First-principles data

According to DFT-PBE, the v_Ga (q = 0) defect (6-fold site) in AlGaO3 in Cm (30-atom cell, from the pure elements) has a formation energy of 8.97 eV.